Crystal  Space group  System  Functional  Result
AlNiRhY₂  No. 44  -  PBEsol  density of states within about 0.2 eV of the Fermi energy 0.765 states/eV per atom; arithmetic mean of the Voigt and Reuss shear moduli 35.33 GPa; Hill Young's modulus E_H 95.53 GPa; Poisson's ratio from the Hill-averaged bulk and shear moduli 0.352; v_L (polycrystal) 4.901 km/s; polycrystalline transverse sound velocity 2.342 km/s
ordered Mg₀.₅Zn₂.₅Hf₂  No. 123  (110) surface, 9.1 Å thick film  HSE06  density of states within about 0.2 eV of the Fermi energy 0.521 states/eV per atom
LaPb  No. 141  (001) surface, 16.6 Å thick film  r2SCAN  density of states within about 0.2 eV of the Fermi energy 0.717 states/eV per atom
IrScY  No. 62  (001) surface, 12.8 Å thick film  r2SCAN  density of states within about 0.2 eV of the Fermi energy 0.884 states/eV per atom